Computed values

Q: What does r2SCAN+U+rVV10 give for SmCuO2 (R-3m)?
A: The modulus of rigidity (G) is 30 GPa and the tensile modulus is 83 GPa.

Task: estimate the r2SCAN+U result for LiNbO3-type NiTiO$_{3}$(10-14) surface (remark: may be polar).
Answer: surface energy 2.14 J/m²

Q: What does r²SCAN give for Mg$_{2}$MnF$_{6}$ (P-31m)?
A: The thermal-conductivity-weighted median phonon mean free path at 300 K from r2SCAN BTE calculations is 21.3 nm and the four-phonon scattering fraction for heat-carrying modes at 300 K from the Boltzmann transport equation with r2SCAN is 6.6 %.

Task: estimate the Boltzmann equation in PET-MAD, on a structure that the potential relaxed and DFT didn't result for In5As3S3 (Pmm2) (temperature: 300).
Answer: wave-like tunneling fraction of κ$_{L}$ at 300 K from the Boltzmann transport equation with a machine learning potential 1.22 %, 4ph share of the total scattering rate of heat-carrying phonons at 300 K (phonon BTE with an ML potential) 22.8 %, phonon MFP at 50% of cumulative κ$_{L}$ at 300 K from the Boltzmann transport equation with an MLIP 100.2 nm, lattice thermal conductivity along the a axis at 300 K from the Boltzmann transport equation with a machine learning interatomic potential 9.15 W/m-K, BTE-calculated LTC along the b axis at 300 K using a machine-learning force field (MLFF) 2.11 W/m-K and c-axis phonon thermal conductivity κ$_{ph}$ at T = 300 K (Boltzmann transport equation, MLFF) 5.47 W/m-K

Task: estimate the r²SCAN result for GaAl$_{2}$P$_{3}$ (P3m1).
Answer: ΔH$_{f}$ -0.67 eV per atom

Task: estimate the r2SCAN+U result for Rb4CuSi2O7 (P-1).
Answer: largest site-resolved magnetic moment 0.63 μ_B, μ$_{0M}$ 0.00 T and lowest energy among non-FM spin configurations, referenced to FM -1 meV per magnetic atom

Q: What does an independent-particle absorption spectrum (r2SCAN, shifted to HSE06's gap) give for Ga$_{2}$Te$_{3}$ (Cc)?
A: The computed energy of the absorption threshold above the fundamental gap is 0.41 eV, the refractive-index anisotropy at 589 nm is 0.463 and the n(589 nm) is 3.93.

Q: What does r2SCAN+rVV10 give for TiGaGe (Cmcm)?
A: The net magnetization is 0.00 Bohr magnetons per atom.

Q: What does Boltzmann equation in r2SCAN+rVV10 give for In2AlBi3 (#119)?
A: The coherence fraction κ$_{C}$/(κ$_{P}$ + κ$_{C}$) at 300 K from r2SCAN BTE calculations is 1.27 % and the mode-averaged phonon linewidth normalized by frequency at 300 K in r2SCAN with van der Waals corrections is 1.0 %.

Q: What does r2SCAN+U give for CaMg$_{6}$MnO$_{8}$(112) surface (P4/mmm)?
A: The surface energy is 2.35 J/m².

Task: estimate the HSE06, on the structure from r2SCAN+rVV10, of the electrons alone, at long wavelengths result for CuInP$_{2}$Se$_{6}$ (R-3).
Answer: Δn (HSE06) 0.648 and HSE06 refractive index 2.742

Task: estimate the r²SCAN result for Al$_{2}$SnO$_{5}$ (P-1).
Answer: thermal-conductivity-weighted median phonon mean free path at 300 K from r2SCAN BTE calculations 97.6 nm, isotopically pure average lattice thermal conductivity at 300 K (r2SCAN, BTE) 10.30 W/m-K and four-phonon scattering fraction for heat-carrying modes at 300 K from the Boltzmann transport equation with r2SCAN 2.4 %

Task: estimate the r2SCAN+DMFT at 600 K with a fixed double counting, paramagnetic, from the conductivity under 0.5 eV result for FeIr$_{2}$ (Immm).
Answer: effective plasma frequency ω$_{p}$ from the DMFT optical spectral weight below 0.5 eV 7.63 eV

Q: What does r2SCAN+rVV10 give for Sr2Si5N8 (Pmn21)?
A: The modulus of rigidity (G) is 98 GPa and the tensile modulus is 246 GPa.

Q: What does DD-RSH-CAM with spin-orbit coupling give for Cs$_{2}$Bi$_{2}$ZnS$_{5}$ (Pnma)?
A: The computed E$_{gap}$ is 2.15 eV.

Q: What does HSE give for Na$_{5}$Tm$_{4}$Si$_{4}$O$_{16}$F (I-4) (remark: 4f levels left out)?
A: The computed direct band gap is 6.90 eV.

Task: estimate the Boltzmann equation in r2SCAN, with Ag's mass set to 24.3 result for AgMg$_{2}$GaTe$_{4}$ (I-42m) (temperature: 300, mass of: Ag, mass: 24.3).
Answer: relative coherence contribution to the lattice thermal conductivity at 300 K (BTE, r2SCAN, one element's mass changed) 1.16 %, r2SCAN BTE 4ph share of heat-carrying phonon scattering at T = 300 K with mass substitution on one element 23.7 %, κ-weighted median phonon MFP at 300 K with mass substitution on one element (Boltzmann transport, r2SCAN meta-GGA) 136.1 nm, r2SCAN phonon thermal conductivity in the a direction at 300 K from Boltzmann transport theory with one element's mass artificially altered 6.06 W/m-K, b-axis lattice thermal conductivity at 300 K (BTE, r2SCAN) with the atomic mass of one element changed 6.06 W/m-K and lattice thermal conductivity along the c axis at 300 K (BTE, r2SCAN, one element's mass modified) 6.04 W/m-K

Task: estimate the r2SCAN+rVV10 result for Cs2NaSbCl6 double perovskite (Fm-3m).
Answer: crystallographic density D$_{x}$ 3.40 g/cc, formation energy with respect to competing phases -4 meV/atom and cohesive energy 3.20 eV per atom

Q: What does r²SCAN give for TbCu4Al8 (#139)?
A: The phonon-limited resistivity at 300 K along the most conductive direction (r2SCAN, with any spin-orbit correction) is 12.68 micro-ohm cm.

Q: What does r2SCAN+rVV10 give for La$_{2}$PdGa$_{3}$ (Fmmm)?
A: The mean atomic volume is 23.1 Å³/atom.

Experiment gives KIO3 (P1) an optical gap of 4.02 eV (single crystal, 298 K, optical absorption edge).
Q: What does HSE give for KIO$_{3}$ (R3c)?
A: The computed direct band gap is 4.12 eV.

Task: estimate the the Bethe-Salpeter equation (on r2SCAN's bands, from G0W0's gap) result for wolframite-type ZnMoO$_{4}$.
Answer: computed excitation energy of the lowest bright exciton (using the G0W0 quasiparticle gap) 3.22 eV

Q: What does r²SCAN give for HfZr$_{2}$C$_{2}$(11-1) surface (C2/c)?
A: The surface energy is 2.13 J/m².

Q: What does HSE give for CaDyScSe$_{4}$ (Pnma) (remark: 4f levels left out)?
A: The computed E$_{gap}$ is 1.79 eV.